First-principles data

A neutral O vacancy (site 2 of 6) in Cd3InAlO6 (R3m) (33-atom cell) was studied in r²SCAN, where its maximum host-atom displacement equals 0.303 Å. Within SevenNet-l3i5 (machine-learned potential), Ta2RuCo5 (Cmmm) is found to have an enthalpy of formation of -0.24 eV/atom. Within PBEsol, CaLaYAg (110) (P4mm) (10.2 Å film) is found to have a specific surface energy of 0.80 J m⁻². The (111) surface of Ti3Te (Pm-3m) (7.1 Å film) was studied in mBEEF, where its electronic DOS in a window of about ±0.2 eV centered on the Fermi energy equals 1.466 states/eV per atom. Within r²SCAN, Ga substituting for Zn in LaIrZn (P31m) (1 in 9) is found to have an energy of substitution of -0.55 eV. Within SevenNet-0 (machine-learned potential), HfTiSe3Te (Pm) (remark: doubtful: it includes the strain energy of another functional's geometry) is found to have an enthalpy of formation of -1.14 eV/atom. Within r2SCAN+rVV10, V substituting for Ga in MnGaGe (P4/nmm) (1 in 8) (remark: doubtful) is found to have an electronic DOS in a window of about ±0.4 eV centered on the Fermi energy of 0.411 states/eV per atom, a spin polarization P close to the Fermi level of -16.35 %, a total spin magnetic moment of the cell of 23.45 μ_B and a maximum site-projected spin moment of 3.461 μ_B. Within mBEEF, ordered Sn$_{0.25}$Ge$_{0.75}$ (110) (I$\bar{4}$2d) (10.4 Å film, hydrogen-capped) is found to have a computed band gap of 0.94 eV. Ti$_3$AuAl$_2$ (010) (Cmmm) (5.9 Å film) was studied in r²SCAN, where its specific surface energy equals 1.94 J m⁻². Within HSE06, TaTi$_5$Fe$_2$ (P$\bar{4}$m2) is found to have an electronic DOS in a window of about ±0.4 eV centered on the Fermi energy of 0.873 states/eV per atom. PtCu$_3$ (11$\bar{2}$0) (R$\bar{3}$m) (4.0 Å film) was studied in PBEsol, where its work function equals 4.87 eV. Within HSE06, the (001) surface of MnSb2 (Pa-3) (6.5 Å film) is found to have an electronic DOS in a window of about ±0.2 eV centered on the Fermi energy of 0.335 states/eV per atom, a spin polarization P close to the Fermi level of 10.87 % and a maximum site-projected spin moment of 3.841 μ_B. Within HISS, LuBiO$_4$ (001) (P2/c) (5.4 Å film) is found to have an ionization potential (IP) of 9.03 eV. scheelite-type barium tungsten oxide (I4$_1$/a) was studied in HSE06, where its computed largest gap near E$_F$ equals 6.339 eV and its computed highest occupied to lowest unoccupied eigenvalue gap equals 6.339 eV. Within rVV10, S substituting for Se (6-fold site) in As8Se3 (R-3m) (1 in 12) is found to have an energy of substitution of -0.20 eV. An Yb atom occupying a Si lattice site in α-quartz silicon(IV) oxide (1 in 9) was studied in PBEsol, where its energy of substitution equals 3.23 eV. A neutral Ge-on-C antisite defect (site 2 of 3) in Ge$_4$Si$_5$C$_3$ (P3m1) (36-atom cell, from the pure elements) was studied in LDA (remark: doubtful: it includes the strain energy of another functional's geometry), where its defect formation energy equals -1.40 eV. Within PET-OMat-S (machine-learned potential), Ba3Pd2Cu2 (C2/m) is found to have a lowest optical phonon frequency at Γ (imaginary shown as negative) of 49.59 cm-1. Within HSE06, a neutral In monovacancy (12-fold site) in Zr$_4$MoIn$_3$ (P4/mmm) (32-atom cell) is found to have an electronic DOS in a window of about ±0.4 eV centered on the Fermi energy of 0.471 states/eV per atom. An As atom occupying an O lattice site in montroydite (mercury monoxide) (1 in 16) was studied in rVV10, where its total spin magnetic moment of the cell equals 1 μ_B and its maximum site-projected spin moment equals 0.280 μ_B. Mg$_2$Au$_3$Ag$_2$Hg$_2$ (Cm) was studied in WC, where its electronic DOS in a window of about ±0.4 eV centered on the Fermi energy equals 0.255 states/eV per atom. Within SevenNet-l3i5 (machine-learned potential), Cs$_2$AgCuBr$_5$Cl (I4mm) is found to have a V/N of 33.3 Å³ per atom. Within rVV10, a neutral Zr monovacancy (site 2 of 3) in Zr$_5$P$_2$S$_4$ (R$\bar{3}$m) (33-atom cell) is found to have an electronic DOS in a window of about ±0.4 eV centered on the Fermi energy of 0.419 states/eV per atom. Within HSE06, a (110) film of Au3Sn2Sb (about 13 Å thick (on the ordered crystal's own axes)) (remark: doubtful) is found to have an electronic DOS in a window of about ±0.2 eV centered on the Fermi energy of 0.361 states/eV per atom. Within HSE06, a Nb atom occupying a Mo lattice site in Ti$_6$MoFe (I4/mmm) (1 in 4) (remark: doubtful: it includes the strain energy of another functional's geometry) is found to have an energy of substitution of 1.03 eV. A Mn atom occupying a Cu lattice site in AuCuZn$_2$ (Pmmn) (1 in 8) was studied in PBEsol, where its energy of substitution equals 0.49 eV. Ni$_3$InBi (P$\bar{6}$m2) was studied in PET-OMat-S (machine-learned potential), where its enthalpy of formation equals 0.07 eV/atom. The (010) surface of Ti3B4 (Immm) (6.5 Å film) was studied in PBEsol, where its specific surface energy equals 3.91 J m⁻². CdAlAsSe (R3m) was studied in PBEsol, where its enthalpy of formation equals -0.49 eV/atom. The (10-11) surface of YCr2O6 (P-31m) (12.7 Å film) was studied in HSE12s, where its maximum site-projected spin moment equals 1.814 μ_B. discandium trisulfide (100) (Fddd) (3.7 Å film) was studied in HSEsol, where its ionization potential (IP) equals 6.69 eV. The (11-20) surface of Fe4PtNi3 (R3m) (3.8 Å film) was studied in r²SCAN, where its specific surface energy equals 2.19 J m⁻².